formula; space group; case; functional; V0 (LDA) [Å³/atom]; E_f (LDA) [eV per atom]
hexagonal SnCu2Li; P63/mmc, no. 194; compare: mixture; LDA; 14.14; -0.219